Simulation summary

Potassium interstitial migration in ferroelectric orthorhombic hafnia (path: the lowest for long-range travel along one line, charge +1) was studied in DFT-PBEsol (remark: not checked against measurements), where its migration barrier E_m equals 1.52 eV.

Within LAK on r2SCAN geometries, an In atom (bonded to 6 O; 3.20 Å from the defect) at an O vacancy holding one H (charge -1; as H on metal; the missing O was bonded to 1 In and 3 Zn; nearest metals In at 1.4 Å, Zn at 2.2 Å, Zn at 2.4 Å, Zn at 3.0 Å and In at 3.2 Å) in non-crystalline InGaZnO4 (remark: such values missed their lab check, which had only other elements; a learned potential made the glass; metals trap two of the electrons, and in HSE06 such forms are almost never as stable as charge +1; includes a lasting rearrangement of the glass) is found to have a ¹¹⁵In nuclear quadrupole coupling constant (C_Q) of -116 MHz.

A zirconium vacancy in monoclinic zirconium dioxide (charge -3, spin 1/2, about C1 symmetry, nucleus: Zr with 7 O at 1.92 to 2.32 Å, 2.12 Å from the atom with the most spin) was studied in DFT-HSE06 (remark: this charge is never the stable one), where its ⁹¹Zr quadrupole coupling constant C_Q equals -32.4 MHz, its EFG asymmetry parameter η equals 0.28, its atomic spin population (Voronoi partitioning) equals -0.013 electrons, its s-projected spin magnetization within the atom's PAW sphere equals -0.002 electrons and its d-orbital spin population in the atom's PAW sphere equals -0.010 electrons.

The reaction O-H* + RuO4 → O-RuO3(OH)* at a full inhibitor layer of butyl(dimethylamino)dimethylsilane (bound by SiMe2(nBu)(NMe2) + H* → SiC6H15* + C2H7N; 2.1 per nm²), less one molecule per cell, on amorphous SiO2 with 4.1×10¹⁴ OH/cm² (supercell area 1.45 nm², p_gas = 10 Pa) was studied in transition-state theory on HSE06-D3(BJ)//r2SCAN+rVV10 (remark: not checked against measurements; one patch of a glass that a learned potential made; the slab has a lower form; with estimated vibrations), where its log10 of the first-order rate constant for reaction of the adsorbed species, in s⁻¹, at 250 °C equals -3.9.

Within rev-vdW-DF2, the dissociation step *MoO(CH3)Cl → *MoOCl + *CH3 on the (110) facet of Mo (remark: this method puts whole depositions too far uphill) is found to have an energy of reaction with all species adsorbed separately of -0.68 eV.

Within HSE06-D3(BJ)//r2SCAN+rVV10, the reaction [C5H9O2]* + MoO2Cl2 → Cl* + [C5H9O2]MoO2Cl* at a full inhibitor layer of pivalic acid (bound by tBuCOOH + OH* → C5H9O2* + H2O; 3.6 per nm²) on amorphous Al2O3 with 7.2×10¹⁴ OH/cm² (1.11 nm² periodic slab model) (remark: not checked against measurements; one patch of a glass that a learned potential made; the slab has a lower form) is found to have a reaction energy to the adsorbed products, relative to the separated reactants of 0.75 eV.

Within r2SCAN on r2SCAN+rVV10 geometries, a surface Ru atom (bonded to 9 Ru, and to C of the adsorbate; level with the adsorbate-free surface's top heavy atom) beside intact adsorbed benzaldehyde on clean Ru(0001) (θ = 0.99 nm⁻²) is found to have a Ru Bader charge (ground state) of 0.10 e and a Bader charge of Ru with the core hole (hole charge included) of -0.21 e.

Ni–ligand bond scission in Ni(CH3C(O)CHC(CH2)O)* forming Ni* and CH3C(O)CHC(CH2)O* on NiSi2(111) with Si termination was studied in r2SCAN+rVV10//rev-vdW-DF2 (remark: this method puts whole depositions too far uphill), where its energy of reaction with all species adsorbed separately equals 0.19 eV.

the gas-phase dissociative ionization e⁻ + 4-MeC6H4NH2 → C7H7 (SMILES Cc1cc[c]cc1) + NH2⁺ + 2 e⁻ (parent molecule: 4-methylaniline) was studied in CCSD(T)//ωB97X-D3(BJ), where its thermodynamic threshold (T = 0 K) equals 15.53 eV.

CH2 on the 2×1 Si(100) surface, each dimer half OH- and half H-terminated, with the OH ends all on one side of the row (molecular adsorbate, areal density 0.85 nm⁻²) was studied in rev-vdW-DF2//r2SCAN+rVV10 (remark: not checked against measurements; at best metastable, as a reacted form is lower in r2SCAN+rVV10; a bond of the surface opens), where its E_ad (negative values indicate attraction to the surface) equals -2.00 eV.

Within optB88-vdW//rev-vdW-DF2, the (211) surface plane of CuAl2 (copper dialuminide) [I4/mcm] (outer planes as cut: Cu/Cu/Al/Al at depths of 0.0/1.2/1.4/1.7 Å, axes: 6.0 × 6.0 × 4.9 Å) (remark: not checked against measurements) is found to have a work function of 4.3 eV.

Within PBEsol Born charges, the cell's unreacted C-H bonds (15, held in place) around the step C-H* + HfCl4 → C-HfCl3* + HCl on diamond(111) with one C–H bond at each surface C atom (slab model with a cell area of 0.9 nm²) (remark: not checked against measurements; the product may have lower forms; rough, from few k-points) is found to have a ΣI_IR of their stretches (after the step, E ∥ surface normal) of 116 km/mol.

the dissociation step *W(C2H4)F5 → *WF5 + *C2H4 on the (110) facet of W was studied in optB88-vdW//rev-vdW-DF2 (remark: the same calculation in rev-vdW-DF2 missed its lab check; a bond is so stretched that an adsorbate may be little more than its pieces; the saddle is mainly another motion than the bond's breaking), where its activation energy from the adsorbed reactant equals 0.17 eV.

Si on Hf's site in HfZrO4 [Pc] (polar orthorhombic phase, Hf and Zr in alternate (001) planes, charge +1, spin 1/2, about C1 symmetry, nucleus: Zr with 7 O at 2.03 to 2.27 Å, 3.73 Å from the atom with the most spin) was studied in r2SCAN on HSE06 geometries, where its ⁹¹Zr quadrupole coupling constant C_Q equals -28.2 MHz and its atomic spin population (Voronoi partitioning) equals -0.001 electrons.

B2 ScCd [Pm-3m] (r2SCAN structure) was studied in LAK, where its v_F (Fermi-surface average) equals 4.90 ×10⁵ m/s.

the aqueous conversion of [Mn(SO4)(H2O)5] (octahedral, sextet, ligand bound by 1 sulfuryl O) to [Mn(SO4)(H2O)4] (trigonal bipyramidal, sextet, ligand bound by 1 sulfuryl O) (balanced by liquid water; ligand, in any protonation state: sulfate) was studied in r2SCAN-D4/SMD//B3LYP-D4 with no outer waters (remark: not checked against measurements), where its ΔG⦵ at 25 °C equals 16.8 kJ mol⁻¹.

diffusion of the Co self-interstitial along the coincidence interface of B20 CoSi(001) with Ru(0001) (matched at 5:15 surface cells, rotated by 11.6°, Ru strained by 2.5% and -1.4%) was studied in RPBE (remark: the same calculation in r2SCAN missed its lab check; an idealized interface; the defect's lowest form includes an antisite, and might come apart; not relaxed in its magnetic state; the interface was relaxed in a higher electronic state), where its migration barrier along [100] equals 1.52 eV, its migration barrier along [010] equals 1.52 eV, its lowest activation energy for migration along the boundary minus that in the bulk equals 0.30 eV and its migration barrier in the easiest direction minus the bulk's, plus the segregation energy equals -2.32 eV.